alpha-quartz SiO2 [P3221], B on Si's site next to P on Si's site, charge 0, C1 symmetry, local vibrational mode: the highest of 6 by r2SCAN → proportion of the vibrational mode's kinetic energy localised on the boron of the defect 0.51, fractional contribution to the mode's kinetic energy from the larger contributor of 2 oxygen atoms 1.37 Å from the defect's boron 0.23, fraction of the mode's kinetic energy on an O atom 1.37 Å from the defect's B (smaller fraction of 2 such atoms) 0.11, tilt of the defect B atom's oscillation direction away from the c-axis 55 deg
electron-impact ion-pair formation of Te⁺ and I⁻ from gas-phase TeI by r²SCAN-D4//ωB97X-D3(BJ) (remark: not checked against measurements) → 0 K thermochemical limit for the reaction 7.92 eV
M-phase (P21/c) Hf<sub>0.5</sub>Zr<sub>0.5</sub>O<sub>2</sub> (111) film with 5 layers of metal ions and vacuum on both sides, 1 additional O incorporated as peroxide at each surface, cell area 49 Å², Hf and Zr on alternating atomic planes by r²SCAN+rVV10 (remark: not checked against measurements; the k-mesh can miss a band edge) → surface ionization potential on the side where the vacuum level lies higher 6.64 eV, IP (surface with the lower vacuum level) 6.56 eV, χ (face with higher E<sub>vac</sub>) 3.16 eV, EA (lower-vacuum-level face) 3.07 eV, calculated band gap (counting any surface states) 3.49 eV
a-InGaZnO (In:Ga:Zn = 10:1:1), O atom (bonded to 4 In; 3.79 Å from the defect) at interstitial H (charge -1; as a hydroxyl; nearest metals In at 2.6 Å, Zn at 2.6 Å, In at 2.7 Å, In at 2.8 Å and Zn at 2.9 Å) by r2SCAN (remark: not checked against measurements; a learned potential made the glass; it may ionize in a larger cell; metals trap two of the electrons, and in HSE06 such forms are almost never as stable as charge +1; without the cell's charged background, about 0.2 eV higher per unit of positive charge; with the core hole its sign may differ) → initial-state O 1s core-level shift (CLS) from the mean O binding energy in the defect-free film 0.26 eV, initial-state contribution to the O 1s binding energy shift, referenced to the same atom with no defect present 0.08 eV
free-standing HfO<sub>2</sub> slab (parent phase: tetragonal P42/nmc, orientation: (101), cation layers: 6), indexed on a 3.6 × 3.6 × 5.2 Å cell, 1×2 cell, bare, doped with 2 La for Hf and 1 O vacancy per 89 Å² cell, dopants in the middle layers by r²SCAN+rVV10 (remark: not checked against measurements; the doped film is only metastable) → solution energy E<sub>sol</sub> of La from hexagonal La<sub>2</sub>O<sub>3</sub>, with release of monoclinic HfO<sub>2</sub> 0.210 eV per La, magnitude of the doping-induced change in the vacuum-level step 0.11 eV
amorphous InGaZnO4 of low density (4.75 g/cm³), Ga atom (neighbours O at 1.85, 1.85, 1.87 and 1.88 Å; nearest metal In at 3.06 Å; 3.54 Å from the defect) at an O vacancy holding one H (charge 0; as H on metal; the missing O was bonded to 2 In and 1 Ga; nearest metals Ga at 1.7 Å, In at 2.7 Å, Zn at 3.3 Å, Ga at 3.3 Å and In at 3.4 Å) by LAK on r²SCAN geometries (remark: not checked against measurements; a learned potential made the glass; the isotropic part lacks core polarization) → ⁶⁹Ga Fermi-contact hyperfine constant 75.6 MHz, principal ⁶⁹Ga hyperfine coupling constant of smallest magnitude 73.4 MHz, ⁶⁹Ga HFC tensor principal value of intermediate magnitude 75.6 MHz, principal ⁶⁹Ga HFCC (largest in magnitude) 77.7 MHz
hafnon (HfSiO<sub>4</sub>), nearest-neighbor N<sub>O</sub>–H<sub>i</sub> pair, charge state +2, C1 symmetry by RPBE at r²SCAN's lattice → H...O separation between the hydrogen of the defect and the closest acceptor it points towards 1.966 Å, bond length r(N–H) in the defect centre 1.035 Å
gaseous Zn(dmae)2⁺, doublet, rearranged, cation of: bis(2-dimethylaminoethoxo)zinc by ωB97X-D3(BJ) → ZPVE 7.900 eV
second transition state in the aqueous cleavage of the Si-F bond of Si(OH)3-F by NH3, 3 further explicit waters, etchant at 1 mol/L, associative path; at this point: Si-F breaks by B3LYP-D4/C-PCM → Si–F distance to the leaving group 2.469 Å, unsigned wavenumber of the imaginary mode 95 cm⁻¹
first transition state in the aqueous cleavage of the Si-N bond of Si(OH)3-NH2 (a cluster model of silicon nitride) by F⁻, 4 further explicit waters, etchant at 1 mol/L, associative path; at this point: Si-F forms by B3LYP-D4/C-PCM → Si–N distance to the leaving group 1.728 Å, unsigned wavenumber of the imaginary mode 170 cm⁻¹, forming Si–F bond distance 2.233 Å, angle between the incoming and leaving groups at the reaction center 81 deg
bare, unpassivated (10-10) AlN, O atom (bonded to H and O, and to Al of the surface) of intact adsorbed H2O2, surface coverage 1.08 nm⁻² by r²SCAN+rVV10 (remark: at best metastable, as a reacted form is lower) → O–H bond length 0.97 Å, length of the O–O bond 1.47 Å, length of the O-Al bond to the substrate 1.91 Å, vertical distance above the highest heavy atom of the adsorbate-free surface 1.8 Å
bare ruthenium(0001), reaction Hf(OtBu)4 → C16H35HfO4* + H* (by C-H scission; Hf(OtBu)4 = tetrakis(tert-butoxo)hafnium) at a full inhibitor layer of butylphosphonic acid (bound by BuPO3H2 → PC4H10O3* + ½ H2; 5.7 per nm²), 1.57 nm² periodic slab, gas held at 10 Pa by transition-state theory on rev-vdW-DF2//r²SCAN+rVV10 (remark: not checked against measurements; a surface atom is drawn up, over an unknown barrier; from a constrained structure, not a true saddle; its electronic state is in doubt; the reference layer relaxed to a lower form; with estimated vibrations) → common logarithm of the forward reaction rate coefficient (per second, from the adsorbed state) at 250 °C -76.1